Task: estimate the GGA-PBEsol result for Ni7Cu2 in P-62m.
Answer: elastic constant C13 120.9 GPa, elastic constant C33 388.7 GPa, elastic constant C44 36.68 GPa, largest spin moment on one atom 0.696 μB, Poisson's ratio (Hill average) 0.360 and longitudinal speed of sound in a polycrystal 5.654 km/s

Q: What does r²SCAN give for Cu2Al5 in R-3m (-0.8% (0001) biaxial strain)?
A: The lattice constant a is 2.755 Å, the lattice constant c is 45.63 Å, the density is 4.352 g/cm³, the mean distance to the nearest neighbour is 2.633 Å, the shortest distance from Cu to its first shell of neighbours is 2.582 Å and the longest distance from Cu to its first shell of neighbours is 2.755 Å.

Q: What does GLLB-SC give for LiAg2TaSe4 in I-4 (remark: doubtful)?
A: The electron effective mass is 0.71 electron masses.

Task: estimate the r²SCAN result for V7Mo2 in C2/m (pressure: 4 GPa).
Answer: volume 14 Å³ per atom

Q: What does r2SCAN+SOC give for V7Zn in I4/mmm?
A: The density of states within about 0.2 eV of the Fermi level is 1.316 states/eV per atom.

Q: What does rev-vdW-DF2 give for ordered W0.5Mo0.5Se0.25Te1.75 in P3m1 (uniaxial [1-100] strain of +2%, laterally clamped)?
A: The electron effective mass is 0.77 electron masses.

Q: What does r²SCAN give for MoCo5Si4 in P4/mmm (remark: doubtful)?
A: The bulk modulus is 241 GPa.

Q: What does MGGAC give for Cs2CrClBr5 in I4mm (AFM stacking of FM (101) layers)?
A: The largest spin moment on one atom is 2.831 μB.

Task: estimate the HSE result for CrP2Se6 in R3 (+3% (0001) biaxial strain).
Answer: largest spin moment on one atom 3.093 μB

Task: estimate the EAM (force field) result for Ta3W13 in Amm2.
Answer: bulk modulus 286 GPa

Task: estimate the PBEsol+U result for ordered Mg0.4Hg0.6Se0.2S0.2Te0.6 in C2221 (remark: doubtful: the gap is so narrow that the bands may be inverted).
Answer: electron effective mass 0.04 electron masses

Task: estimate the r2SCAN0 result for CaBr2 (calcium dibromide) in R-3m.
Answer: calculated smallest direct gap 6.908 eV

Q: What does HSE give for Ta4Ti5 in I4/mmm?
A: The formation energy is 0.1 eV per atom.

Experimentally, HgS (P3221) has a C11 of 35.36 GPa (α (cinnabar), single crystal, constant electric field), a C12 of 7.02 GPa (α (cinnabar), single crystal, constant electric field) and a C13 of 8.66 GPa (cinnabar, single crystal).
Q: What does DFT-LDA give for cinnabar (mercury(II) sulfide) in P3221?
A: The shear modulus (Hill average) is 17.97 GPa, the Young's modulus (Hill average) is 46.08 GPa, the elastic constant C11 is 55.35 GPa, the elastic constant C12 is 17.17 GPa and the elastic constant C13 is 27.64 GPa.

Q: What does OFR2 give for V2MoFe in Fm-3m?
A: The volume is 13 Å³ per atom.

Task: estimate the TPSS result for IrNiSi in P4/nmm (remark: doubtful: it includes the strain energy of another functional's geometry).
Answer: formation energy -0.5 eV per atom

Task: estimate the GGA-PBEsol result for Ag3AsSe3 in R3c.
Answer: hole mass (harmonic mean over directions) 0.348 m_e

Task: estimate the SG4 result for BaTa4C6 in P4/mmm.
Answer: volume 15 Å³ per atom

Task: estimate the SevenNet-l3i5+D3(BJ) (machine-learned potential) result for ordered ZrSi0.5Ge0.5O4 in I-4m2.
Answer: elastic constant C44 79.54 GPa, Poisson's ratio (Hill average) 0.320, longitudinal speed of sound in a polycrystal 8.065 km/s, transverse speed of sound in a polycrystal 4.148 km/s and elastic Debye temperature 611.1 K

Q: What does DFT-LDA give for CuS2C2O6F6 in P-1?
A: The magnetic moment is 0.0 μB per atom.

Q: What does HSE give for MgCdZnPbS4 in I-4?
A: The calculated smallest direct gap is 3.161 eV.

Task: estimate the DFT-LDA result for FeCo2Si in P4/mmm (same cell size and shape as FeCo2Ga).
Answer: orbital moment of the most magnetic element 0.100 μB

Q: What does TM give for HfTiRuNi in P4mm?
A: The volume is 15 Å³ per atom.

Task: estimate the r2SCAN+D3(BJ) result for SBr3 in Cm (remark: doubtful: two programs disagree under rev-vdW-DF2).
Answer: electron effective mass 1.74 electron masses